Mg$_2$CdZnS$_4$ (#160), phosphorus-for-sulfur substitution (next to 3 Mg and 1 Zn), site fraction 1/16
functional: r²SCAN
net spin moment of the cell: 1.001 μB
largest spin moment on one atom: 0.314 μB

CsKBrI (#25), neutral potassium vacancy, +1% biaxial epitaxial strain on (100) (ordered-phase indexing), 32-atom simulation cell
functional: HSE06
remark: doubtful
net spin moment of the cell: 1 μB

GeSi$_9$ (#8), neutral silicon vacancy (site 1 of 9), 30-atom simulation cell
functional: AM05
remark: doubtful
net spin moment of the cell: 0.125 μB
largest spin moment on one atom: 0.017 μB

Pb5S3Se2 (C2/m), neutral Pb vacancy (site 2 of 3), 30-atom cell
functional: LDA
net spin moment of the cell: 0.000 μB
largest spin moment on one atom: 0.000 μB

CuAu-ordered InGaSb$_2$, neutral interstitial fluorine atom, 32-atom simulation cell
functional: PBEsol
remark: doubtful
net spin moment of the cell: 0.002 μB
largest spin moment on one atom: 0.000 μB

LiCl (#71), selenium-for-chlorine substitution, (110)-oriented, in-plane biaxial strain of +1.6%, 1 of 16 sites doped
functional: r2SCAN+D4
net spin moment of the cell: 1 μB
largest spin moment on one atom: 0.488 μB

TiSiC$_2$ (#156), neutral titanium vacancy (site 3 of 3), 36-atom simulation cell
functional: PBE
remark: doubtful: the moment doesn't fit the electron count, so bands are partly filled on this k-mesh
net spin moment of the cell: 1.333 μB
largest spin moment on one atom: 0.162 μB

2H-CuAlO$_2$, mercury-for-aluminum substitution, site fraction 1/8
functional: PBE
net spin moment of the cell: 1.003 μB
largest spin moment on one atom: 0.127 μB

Be$_3$CuO$_4$ (#38), fluorine-for-oxygen substitution (next to 4 Be), site fraction 1/16
functional: PBEsol
net spin moment of the cell: 0.002 μB
largest spin moment on one atom: 0.003 μB

Hf$_2$SSe$_3$ (#156), arsenic-for-sulfur substitution, site fraction 1/4
functional: PBEsol
remark: doubtful
net spin moment of the cell: 0.000 μB
largest spin moment on one atom: 0.000 μB

Mg$_5$Zn$_2$O$_7$ (#166), lithium-for-magnesium substitution (site 2 of 3), 6.67% Li substitution
functional: PBEsol
remark: doubtful: the moment doesn't fit the electron count, so bands are partly filled on this k-mesh
net spin moment of the cell: 0.836 μB
largest spin moment on one atom: 0.116 μB

TiO2-II (Pbcn), Ga substituting for Ti, 12.5% Ga
functional: PBEsol
net spin moment of the cell: 0.928 μB
largest spin moment on one atom: 0.115 μB

Si$_6$CN$_7$ (#1), close dopant pair
functional: PBEsol
remark: doubtful
net spin moment of the cell: 2 μB

In$_5$NP$_2$As$_2$ (#8), neutral indium-on-arsenic antisite (site 2 of 2), 30-atom simulation cell
functional: r²SCAN
remark: doubtful
net spin moment of the cell: 0.444 μB
largest spin moment on one atom: 0.043 μB

thortveitite (Sc$_2$Si$_2$O$_7$) (#12), aluminum-for-silicon substitution, site fraction 1/6
functional: PBEsol
net spin moment of the cell: 1 μB
largest spin moment on one atom: 0.289 μB

Ge$_5$SiN$_8$ (#166), bismuth-for-germanium substitution (4-fold site), site fraction 1/10
functional: PBEsol+D3
remark: doubtful
net spin moment of the cell: 0.319 μB
largest spin moment on one atom: 0.042 μB

tetragonal PbTiO$_3$, hydrogen-for-oxygen substitution (next to 1 Ti), 8.33% H substitution
functional: PBEsol
remark: doubtful: the moment doesn't fit the electron count, so bands are partly filled on this k-mesh
net spin moment of the cell: 0.870 μB
largest spin moment on one atom: 0.270 μB

BiSb$_3$Se$_3$Te$_3$ (#8), arsenic-for-selenium substitution (site 2 of 3), site fraction 1/9
functional: r2SCAN+D3(BJ)
remark: doubtful: the moment doesn't fit the electron count, so bands are partly filled on this k-mesh
net spin moment of the cell: 0.555 μB
largest spin moment on one atom: 0.058 μB

Cs$_2$NaYF$_6$ (#225), sulfur-for-fluorine substitution, 16.7% S substitution
functional: revPBE
net spin moment of the cell: 1 μB
largest spin moment on one atom: 0.902 μB

β-Si3N4 (P63/m), neutral Si vacancy, 42-atom cell
functional: PBE
remark: doubtful: the moment doesn't fit the electron count, so bands are partly filled on this k-mesh
net spin moment of the cell: 3.771 μB
largest spin moment on one atom: 0.699 μB

ScGaAlN$_3$ (#44), neutral gallium vacancy, 30-atom simulation cell
functional: revPBE
remark: doubtful: the moment doesn't fit the electron count, so bands are partly filled on this k-mesh
net spin moment of the cell: 1.543 μB
largest spin moment on one atom: 0.253 μB

Cd$_5$ZnSSe$_5$ (#156), neutral cadmium vacancy (site 3 of 5), 36-atom simulation cell
functional: LDA
remark: doubtful
net spin moment of the cell: 0.000 μB

Mg$_4$S$_2$SeTe (#74), phosphorus-for-sulfur substitution (site 1 of 2), site fraction 1/8
functional: PBEsol+D3(BJ)
remark: doubtful
net spin moment of the cell: 0.000 μB
largest spin moment on one atom: 0.000 μB

vacancy-ordered double perovskite Cs$_2$HfCl$_6$, tellurium-for-chlorine substitution, site fraction 1/24
functional: PBEsol
net spin moment of the cell: 1 μB
largest spin moment on one atom: 0.346 μB

WMoO$_6$ (#99), niobium-for-molybdenum substitution, site fraction 1/4
functional: PBE
remark: doubtful
net spin moment of the cell: 0.107 μB
largest spin moment on one atom: 0.007 μB

matteuccite (NaH$_3$SO$_5$), nitrogen-for-oxygen substitution (site 5 of 5), 5% N substitution
functional: WC
net spin moment of the cell: 1 μB
largest spin moment on one atom: 0.827 μB

CdZn$_7$S$_8$ (#156), lithium-for-cadmium substitution, site fraction 1/4
functional: r2SCAN+D3(BJ)-ATM
remark: doubtful: the moment doesn't fit the electron count, so bands are partly filled on this k-mesh
net spin moment of the cell: 0.555 μB
largest spin moment on one atom: 0.074 μB

CdI2-type HfSe$_2$, neutral selenium vacancy, biaxially strained by +0.8% in the (0001) plane, cell of 27 atoms
functional: PBE+D3(BJ)
remark: doubtful
net spin moment of the cell: 0.442 μB
largest spin moment on one atom: 0.035 μB

α-Ge$_3$N$_4$, neutral nitrogen vacancy (site 4 of 4), 28-atom simulation cell
functional: r²SCAN
net spin moment of the cell: 1 μB
largest spin moment on one atom: 0.129 μB

Cd$_2$Zn$_3$S$_4$Se (#160), neutral zinc vacancy (next to 4 S), 40-atom simulation cell
functional: r2SCAN+D4
remark: doubtful: the moment doesn't fit the electron count, so bands are partly filled on this k-mesh
net spin moment of the cell: 1.653 μB
largest spin moment on one atom: 0.215 μB

cubic GaP, lead-for-gallium substitution, site fraction 1/16
functional: vdW-DF
net spin moment of the cell: 0.925 μB
largest spin moment on one atom: 0.136 μB

tetragonal PtS, iron-for-platinum substitution, site fraction 1/16
functional: PBEsol
net spin moment of the cell: 1.998 μB
largest spin moment on one atom: 1.967 μB